{"formula": "CoW2", "sg": "I4/mcm", "xc": "r2SCAN", "cell parameter a [Å]": 5.943, "lattice constant c [Å]": 4.746, "crystallographic density Dx [g/cm3]": 16.90, "average nearest-neighbor distance [Å]": 2.477, "min. internuclear distance [Å]": 2.373}
{"formula": "ZnCo2Hf2", "sg": "Immm", "xc": "PET-OMat-S (machine-learned potential)", "remark": "without LO-TO splitting", "highest optical phonon frequency at Γ [cm⁻¹]": 259}